TlAgNa2F6 [R3]
functional: PBEsol
remark: doubtful
m_h* (harmonic average over directions): 5.222 mₑ

InAg3Y4 [P4/mmm]
functional: PET-MAD-S 1.6 (machine-learned potential)
shear modulus (VRH average): 26.56 GPa
modulus of elasticity (Hill average): 69.82 GPa
second-order elastic constant C11: 89.57 GPa
second-order elastic constant C12: 50.97 GPa
second-order elastic constant C13: 49.61 GPa
second-order elastic constant C33: 85.29 GPa

Ga2Ti5N3 [R-3m], at a pressure of 4 GPa
functional: r2SCAN
unit cell dimension a: 2.979 Å
unit-cell edge length c: 46.82 Å
ρ_calc: 5.825 g/cm³
average nearest-neighbor distance: 2.206 Å
minimum distance from Ga to its nearest neighbors: 2.736 Å
maximum distance from Ga to its first-shell neighbors: 2.979 Å

AlSc3Mg2O8 [R-3m]
functional: PBEsol
ΔE_f: -3.27 eV/atom

C2H7N3O2 [P-1], biaxial ε_∥ = -2.4%, (010) plane
functional: MACE-MPA-0+D3(BJ) (machine-learned potential)
strain energy E_s: 1.327 meV/atom
half-trace of the in-plane stress tensor (compression negative): -1.057 GPa

Sn3Te4 [R-3m]
functional: r2SCAN+rVV10
density of states N(E) averaged over approximately E_F ± 0.2 eV: 0.489 states/eV per atom

modified spinel Zn2SiO4, biaxial ε_∥ = -1.2%, (100) plane
functional: r2SCAN
theoretical smallest direct gap: 3.192 eV
experimental value: unstrained Zn2SiO4 (willemite, R-3): band gap 5.4 eV

InAgO [Cmme]
functional: PBEsol
density of states N(E) averaged over approximately E_F ± 0.2 eV: 0.106 states/eV per atom

SiSn [P-4m2]
functional: HSE06
remark: doubtful
theoretical electronic band gap: 0.22 eV

Cu5NiPt4 [P4/mmm], biaxial ε_∥ = +1%, (001) plane
functional: PBEsol
remark: doubtful
density of states N(E) averaged over approximately E_F ± 0.2 eV: 1.054 states/eV per atom
spin polarization P close to the Fermi level: -17.77 %
largest atomic spin magnetic moment: 0.258 μ_B

TlKCl4 [I41/a]
functional: GLLB-SC
theoretical smallest direct gap: 4.717 eV

Ni5SnAs2 [Immm]
functional: MACE-MPA-0 (machine-learned potential)
bulk elastic modulus: 135 GPa

Al6NiCoRh4 [C2/m]
functional: SOGGA11
ΔE_f: -0.92 eV/atom

InAlSc2Te6 [Cm]
functional: r2SCAN+D3(BJ)
density of states N(E) averaged over approximately E_F ± 0.2 eV: 0.073 states/eV per atom

ZrS2 [P63mc], biaxial ε_∥ = -1%, (0001) plane
functional: r2SCAN+D3(BJ)
cell volume per atom: 22.6 Å3/atom

tetragonal perovskite HfSrO3, under uniaxial strain of +0.75% in the [110] direction
functional: HSE06
mean strain normal to the load axis: -0.129 %